Calculated properties

1. LuO2 in #12, (010) surface plane, t_film = 7.1 Å: TASK ionization potential 4.01 eV
2. MgZrCo in Cmcm, neutral Mg-on-Co antisite, 36-atom cell: HSE12s DOS near EF (about ±0.4 eV) 0.457 states/eV per atom
3. PdCu2Al in #216, (110) surface plane, t_film = 6.3 Å: vdW-DF-cx work function 4.76 eV
4. MgPtIn in F-43m, (110) surface, 13.4 Å film: r²SCAN work function 4.01 eV
5. Na2LiCoH6 in P-3m1: r²SCAN calculated VBM–CBM gap 2.35 eV
6. NiSe2V2O10 in P-1, neutral Se vacancy, 30-atom cell: PBEsol avg. 1NN radial relaxation around the defect (+ outward, − inward) -0.219 Å, largest host-atom relaxation distance 0.967 Å
7. Mn4Co3Ni in #123, neutral antisite Ni on the Mn sublattice (next to 4 Co and 4 Ni), supercell size: 32 atoms, reference: pure elements: r²SCAN E_form 0.73 eV
8. Ag2InSe2S in #9: r²SCAN a 7.247 Å, unit-cell parameter b 12.66 Å, lattice constant c 7.180 Å, theoretical density 5.521 g/cm3, average nearest-neighbor distance ⟨dNN⟩ 2.512 Å, ∠(a, c) of the conventional cell 108.1 deg
9. TiMo2GaC2 in #194, Cd at the Ga position, 1-in-8 replacement: SG4 DOS near EF (about ±0.4 eV) 0.428 states/eV per atom
10. ordered In2S0.5SeTe1.5 in #8: rVV10 DOS near EF (about ±0.4 eV) 0.206 states/eV per atom
11. Mg2RuIn in #194, (0001) surface plane, t_film = 4.2 Å: PBEsol (remark: doubtful) DOS near EF (about ±0.2 eV) 0.763 states/eV per atom
12. Sr2OsH6 in Fm-3m, (110) surface, 10.7 Å film: r2SCAN+SOC ionization potential 3.61 eV
13. WIr2In in #123: HSE06 calculated VBM–CBM gap 0.00 eV
14. Ge2Si in #20, Bi at the Ge position (site 2 of 3), 1-in-32 replacement: MACE-MPA-0 (machine-learned potential) substitution energy 0.51 eV
15. IrGe4 in #68: r²SCAN V/N 17.3 Å3/atom
16. Zr2Ni2In in #65: WC DOS near EF (about ±0.2 eV) 0.713 states/eV per atom